Calculated properties

r2SCAN on HSE06 geometries run on monoclinic ZrO₂, scandium on the zirconium site next to scandium on the zirconium site (ScZr–ScZr), charge -1, spin 1/2, about C1 symmetry, nucleus: O with 2 Zr at 2.04 to 2.13 Å and 1 Sc at 2.06 Å, 2.84 Å from the atom with the most spin (remark: this charge is never the stable one) finished: eQV_zz/h at the ¹⁷O nucleus = -1.11 MHz, atomic spin population (Voronoi partitioning) = 0.050 electrons
r2SCAN on HSE06 geometries run on HfSiO4 in I41/amd, Ti on Hf's site, charge -2, spin 1, about Cs symmetry, nucleus: O with 1 Si at 1.60 Å, 1 Hf at 2.15 Å and 1 Ti at 2.19 Å, 2.19 Å from the atom with the most spin, mean of 2 alike finished: eQV_zz/h at the ¹⁷O nucleus = -2.64 MHz, atomic spin population (Voronoi partitioning) = 0.023 electrons
r2SCAN on HSE06 geometries run on monoclinic HfO2 in P21/c, Ca on Hf's site next to N on O's site, charge 0, spin 1/2, on the O site with 3 Hf at a mean 2.08 Å, about C1 symmetry, nucleus: O with 1 N at 1.37 Å, 2 Hf at 2.15 to 2.16 Å and 1 Ca at 2.37 Å, 1.37 Å from the atom with the most spin finished: eQV_zz/h at the ¹⁷O nucleus = -10.1 MHz, atomic spin population (Voronoi partitioning) = 0.176 electrons
r2SCAN on HSE06 geometries run on rutile GeO₂ in No. 136, copper on the germanium site (CuGe), charge -2, spin 1/2, about C2h symmetry, nucleus: O with 2 Ge at 1.80 to 1.81 Å and 1 Cu at 2.00 Å, 2.0 Å from the atom with the most spin, mean of 2 alike (remark: the sign means little, as η is near 1) finished: eQV_zz/h at the ¹⁷O nucleus = -6.94 MHz
r2SCAN on HSE06 geometries run on sapphire (Al₂O₃), hafnium on the aluminum site next to the oxygen self-interstitial (Hf(Al)–Oᵢ), charge 0, spin 1/2, about C1 symmetry, nucleus: O with 3 Al at 1.79 to 1.99 Å and 1 Hf at 2.00 Å, 3.77 Å from the atom with the most spin (remark: this charge is never the stable one) finished: eQV_zz/h at the ¹⁷O nucleus = 2.49 MHz, atomic spin population (Voronoi partitioning) = 0.038 electrons